Calculated properties

crystal  space group  method  formation enthalpy [eV per atom]
Mn2 Si2 Y1  I4/mmm, No. 139  PET-OMat-S (machine-learned potential)  -0.66